First-principles data

DFT-r2SCAN gives Al$_{6}$PdZr$_{2}$ [P$\bar{3}$m1, no. 164] a Zr-4d N(E$_{F}$) per eV per Zr atom of 0.53, a Pd-4d N(E$_{F}$) per eV per Pd atom of 0.068 and an Al-3p N(E$_{F}$) per eV per Al atom of 0.096.
DFT-r2SCAN predicts that Sc12Co6Si [Im-3] has a Sc-3d N(E$_{F}$) per eV per Sc atom of 0.40, a Co-3d N(E$_{F}$) per eV per Co atom of 0.28 and a Si-3p N(E$_{F}$) per eV per Si atom of 0.087.
DFT-r2SCAN gives BRh$_{6}$Ta$_{2}$ [Fm$\bar{3}$m, no. 225] a Ta-5d N(E$_{F}$) per eV per Ta atom of 0.13, a Rh-4d N(E$_{F}$) per eV per Rh atom of 0.72 and a B-2p N(E$_{F}$) per eV per B atom of 0.057.
r2SCAN+rVV10 predicts that Cu2HgGeTeSe3 [Cm] has a Cu-3d N(E$_{F}$) per eV per Cu atom of 0.015, a Hg-5d N(E$_{F}$) per eV per Hg atom of 0.001, a Ge-4s N(E$_{F}$) per eV per Ge atom of 0.001, a Ge-4p N(E$_{F}$) per eV per Ge atom of 0.001, a Te-5s N(E$_{F}$) per eV per Te atom of 0.00 and a Te-5p N(E$_{F}$) per eV per Te atom of 0.016.
DFT-r2SCAN gives Au$_{2}$Mg$_{8}$Rh [C2/m, no. 12] a Rh-4d N(E$_{F}$) per eV per Rh atom of 0.42 and an Au-5d N(E$_{F}$) per eV per Au atom of 0.035.
DFT-r2SCAN gives GaN$_{2}$Ti$_{7}$ [Fm$\bar{3}$m, no. 225] a Ti-3d N(E$_{F}$) per eV per Ti atom of 0.95, a Ga-4s N(E$_{F}$) per eV per Ga atom of 0.004, a Ga-4p N(E$_{F}$) per eV per Ga atom of 0.11 and a N-2p N(E$_{F}$) per eV per N atom of 0.057.
DFT-r2SCAN predicts that LaPd$_{4}$Sc$_{2}$Zn [R$\bar{3}$m, no. 166] has a La-5d N(E$_{F}$) per eV per La atom of 0.98, a La-4f N(E$_{F}$) per eV per La atom of 0.070, a Sc-3d N(E$_{F}$) per eV per Sc atom of 1.02, a Pd-4d N(E$_{F}$) per eV per Pd atom of 0.10 and a Zn-3d N(E$_{F}$) per eV per Zn atom of 0.012.
DFT-r2SCAN predicts that GaYZn [P6$_{3}$/mmc, no. 194] has an Y-4d N(E$_{F}$) per eV per Y atom of 0.80, a Zn-3d N(E$_{F}$) per eV per Zn atom of 0.015, a Ga-4s N(E$_{F}$) per eV per Ga atom of 0.006 and a Ga-4p N(E$_{F}$) per eV per Ga atom of 0.23.
DFT-r2SCAN predicts that C$_{10}$Eu [Im$\bar{3}$, no. 204] has a Eu-5d N(E$_{F}$) per eV per Eu atom of 0.075, a Eu-4f N(E$_{F}$) per eV per Eu atom of 0.065 and a C-2p N(E$_{F}$) per eV per C atom of 0.035.
DFT-r2SCAN gives As$_{3}$Mn$_{5}$Sr [Cmcm, no. 63] a Sr-4d N(E$_{F}$) per eV per Sr atom of 0.52, a Mn-3d N(E$_{F}$) per eV per Mn atom of 0.58, an As-4s N(E$_{F}$) per eV per As atom of 0.010 and an As-4p N(E$_{F}$) per eV per As atom of 0.062.
DFT-r2SCAN gives AlPd$_{5}$Te [P4/mmm, no. 123] a Pd-4d N(E$_{F}$) per eV per Pd atom of 0.35, an Al-3p N(E$_{F}$) per eV per Al atom of 0.41, a Te-5s N(E$_{F}$) per eV per Te atom of 0.096 and a Te-5p N(E$_{F}$) per eV per Te atom of 0.58.
DFT-r2SCAN gives GaNb$_{2}$Pd [P4/mmm, no. 123] a Nb-4d N(E$_{F}$) per eV per Nb atom of 0.90, a Pd-4d N(E$_{F}$) per eV per Pd atom of 0.29, a Ga-4s N(E$_{F}$) per eV per Ga atom of 0.009 and a Ga-4p N(E$_{F}$) per eV per Ga atom of 0.16.
DFT-r2SCAN predicts that AgCaMgZn [F$\bar{4}$3m, no. 216] has a Ca-3d N(E$_{F}$) per eV per Ca atom of 0.79, an Ag-4d N(E$_{F}$) per eV per Ag atom of 0.033 and a Zn-3d N(E$_{F}$) per eV per Zn atom of 0.004.
DFT-r2SCAN predicts that AcPdSi$_{3}$ [I4mm, no. 107] has an Ac-6d N(E$_{F}$) per eV per Ac atom of 0.18, an Ac-5f N(E$_{F}$) per eV per Ac atom of 0.090, a Pd-4d N(E$_{F}$) per eV per Pd atom of 0.11 and a Si-3p N(E$_{F}$) per eV per Si atom of 0.19.
DFT-r2SCAN gives Ag$_{4}$Sc$_{11}$Zn$_{9}$ [Cmmm, no. 65] a Sc-3d N(E$_{F}$) per eV per Sc atom of 1.14, an Ag-4d N(E$_{F}$) per eV per Ag atom of 0.050 and a Zn-3d N(E$_{F}$) per eV per Zn atom of 0.018.
DFT-r2SCAN predicts that Y3Au4Sn4 [Immm] has an Y-4d N(E$_{F}$) per eV per Y atom of 0.35, an Au-5d N(E$_{F}$) per eV per Au atom of 0.054, a Sn-5s N(E$_{F}$) per eV per Sn atom of 0.019 and a Sn-5p N(E$_{F}$) per eV per Sn atom of 0.14.
DFT-r2SCAN gives CoFeTi$_{2}$ [P4/mmm, no. 123] a Ti-3d N(E$_{F}$) per eV per Ti atom of 0.40, a Fe-3d N(E$_{F}$) per eV per Fe atom of 0.33 and a Co-3d N(E$_{F}$) per eV per Co atom of 0.17.
DFT-r2SCAN gives CuIr$_{3}$Y$_{2}$ [R$\bar{3}$m, no. 166] an Y-4d N(E$_{F}$) per eV per Y atom of 0.46, an Ir-5d N(E$_{F}$) per eV per Ir atom of 0.77 and a Cu-3d N(E$_{F}$) per eV per Cu atom of 0.28.
DFT-r2SCAN gives In$_{2}$Y$_{13}$ [P$\bar{1}$, no. 2] an Y-4d N(E$_{F}$) per eV per Y atom of 0.77, an In-5s N(E$_{F}$) per eV per In atom of 0.020 and an In-5p N(E$_{F}$) per eV per In atom of 0.31.
DFT-r2SCAN predicts that AgIn$_{3}$Pt$_{4}$Sr$_{2}$ [P$\bar{4}$m2, no. 115] has a Sr-4d N(E$_{F}$) per eV per Sr atom of 0.36, a Pt-5d N(E$_{F}$) per eV per Pt atom of 0.22, an Ag-4d N(E$_{F}$) per eV per Ag atom of 0.057, an In-5s N(E$_{F}$) per eV per In atom of 0.091 and an In-5p N(E$_{F}$) per eV per In atom of 0.47.
DFT-r2SCAN predicts that GaZrSe [I4/mmm] has a Ga-4s N(E$_{F}$) per eV per Ga atom of 0.019, a Ga-4p N(E$_{F}$) per eV per Ga atom of 0.43, a Zr-4d N(E$_{F}$) per eV per Zr atom of 0.50 and a Se-4p N(E$_{F}$) per eV per Se atom of 0.18.
DFT-r2SCAN predicts that IrRu$_{5}$V$_{2}$ [Amm2, no. 38] has a V-3d N(E$_{F}$) per eV per V atom of 0.97, a Ru-4d N(E$_{F}$) per eV per Ru atom of 0.98 and an Ir-5d N(E$_{F}$) per eV per Ir atom of 0.65.
DFT-r2SCAN gives In$_{13}$Sn$_{3}$ [Amm2, no. 38] an In-5s N(E$_{F}$) per eV per In atom of 0.11, an In-5p N(E$_{F}$) per eV per In atom of 0.31, a Sn-5s N(E$_{F}$) per eV per Sn atom of 0.070 and a Sn-5p N(E$_{F}$) per eV per Sn atom of 0.44.
DFT-r2SCAN gives MgPt$_{4}$Sr$_{2}$Zn$_{3}$ [P$\bar{4}$m2, no. 115] a Sr-4d N(E$_{F}$) per eV per Sr atom of 0.37, a Pt-5d N(E$_{F}$) per eV per Pt atom of 0.15 and a Zn-3d N(E$_{F}$) per eV per Zn atom of 0.008.